At the TPSS level, intermetallic MoPt (Pmma, no. 51) shows a density of states within about 0.2 eV of the Fermi level of 0.710 states/eV per atom and a mean Fermi velocity of 3.840 10⁵ m/s.